Q: What does PET-MAD-S 1.6 (machine-learned potential) give for GaAl2As3 (Imm2) (+2% biaxial strain in the (001) plane)?
A: The mean atomic volume is 23.4 Å³/atom.